compound, symmetry, functional, heat of formation [eV/atom]
ordered In₀.₅Ga₀.₅O, P3m1, HSE06+D3(BJ), -1.25
silver orthothiophosphate, P4̄3m, PBEsol, -0.15